DFT results

We ran LAK on Nb2SnPbO6 in P4/mmm (+0.8% (100) biaxial strain) and found that its electronic density of states near the Fermi level (within about 0.2 eV) is 0.417 states/eV per atom.